Calculated properties

| Crystal | Symmetry | Case | Method | Remark | Result |
|---|---|---|---|---|---|
| Hf6TiN8 | Fm-3m | - | r2SCAN | - | G-modulus 185 GPa; Young's modulus 448 GPa |
| NdGaN2 | I-42d, #122 | - | r2SCAN | - | formation enthalpy -0.93 eV atom⁻¹ |
| HfZrO4 | P21 | ion: Cu, by: interstitial, directions: 1 | a search for hops corrected in HSE06 (with a learned potential, which alone relaxed some or all structures) | here with no correction for the supercell's size | Em (Cu_i, lowest-barrier path, HSE06) 1.03 eV |
| Fe5RhB2O12 | P2_1/m, #11 | - | r2SCAN+U | - | formation enthalpy -1.84 eV atom⁻¹ |